[rev-vdW-DF2] reaction Ir(CH2CHCH2)3(g) + 21/2 chd(g) → Ir(s) + 21/2 C6H6(g) + 9 CH4(g), chd: 1,3-cyclohexadiene (remark: this method missed its lab check, putting depositions too far uphill): ΔE_elec of reaction = -12.74 eV, reaction Gibbs energy at 200 °C with all gaseous species at partial pressures of 1 bar = -18.00 eV, reaction Gibbs energy at 300 °C with all gaseous species at partial pressures of 1 bar = -18.98 eV, reaction Gibbs energy at 400 °C with all gaseous species at partial pressures of 1 bar = -19.96 eV
[DD-r²SCAN] alpha-Al2O3 (R-3c), W on Al's site, net spin 3 μB at charge 0 and 2 μB at charge -1 (remark: a lower state was found): ΔQ (0/-1) = 2.03 amu^½ Å, maximum atomic displacement between charge states 0 and -1 = 0.13 angstrom
[r²SCAN] indium gallium oxide (amorphous, 3 In per 1 Ga), In atom (bonded to 6 O; 3.18 Å from the defect) at interstitial H (charge -1; as a hydroxyl; nearest metals In at 2.5 Å, In at 2.5 Å, In at 2.6 Å, In at 2.8 Å and In at 3.2 Å) (remark: not checked against measurements; a learned potential made the glass; metals trap two of the electrons, and in HSE06 such forms are almost never as stable as charge +1; includes a lasting rearrangement of the glass; without the cell's charged background, about 0.2 eV higher per unit of positive charge; with the core hole its sign may differ): initial-state chemical shift of the In 1s binding energy from its mean in the defect-free film = -0.74 eV, In 1s binding energy shift in the initial-state approximation, relative to the same atom without the defect = -0.16 eV
[DD-r²SCAN] monoclinic HfO2 (P21/c), vacancy–Mg complex (V_O–Mg_Hf), 3-fold Hf-coordinated O site, mean distance 2.08 Å, total magnetic moment 0 μB for q = 0 and 1 μB for q = -1, metastable configuration for q = 0 (remark: the host also self-traps holes; such values missed their lab check): vertical emission energy for radiative hole capture at charge state -1 = 3.56 eV, E_abs for hole photoemission to the valence band from q = 0 (vertical) = 6.03 eV
[HSE06 on r²SCAN geometries] amorphous 3:1:1 indium-gallium-zinc oxide, In atom (bonded to 6 O; 3.11 Å from the defect) at interstitial H (charge -1; as a hydroxyl; nearest metals Ga at 2.4 Å, In at 2.5 Å, In at 2.6 Å, Ga at 2.9 Å and In at 3.1 Å) (remark: such values missed their lab check, which had only other elements; a learned potential made the glass; it may ionize in a larger cell; metals trap two of the electrons, and in HSE06 such forms are almost never as stable as charge +1; includes a lasting rearrangement of the glass): ¹¹⁵In quadrupolar coupling constant C_Q = 118 MHz
[RPBE on r²SCAN geometries] cubic RhAl (Pm-3m), Nb replacing Al, Δμi ≤ 0 and vacancy E_f ≥ 0 as the only bounds on the rich limits, no limits from other compounds (remark: not checked against measurements): heat of solution of bulk niobium at the Rh-rich limit = 0.12 eV, heat of solution of bulk niobium at the Al-rich limit = 1.70 eV
[optB88-vdW//rev-vdW-DF2] the reaction CH3CH2CH2CH* → CH3CH2CH2C* + H* on Al/Cu-terminated η2-CuAl(001) (axes b < c < a) (remark: the same calculation in rev-vdW-DF2 missed its lab check): activation barrier relative to the adsorbed reactant = 1.73 eV
[r²SCAN+rVV10] Ge-substituted Pca2₁ Hf0.25Zr0.75O2, 3.12% of cation sites, σ = 0, one Zr24Hf7GeO64 SQS supercell, coherent polarization reversal with polar/spacer layer exchange (remark: not checked against measurements; another path to the same state is lower): polarization reversal barrier = 81.1 meV per formula unit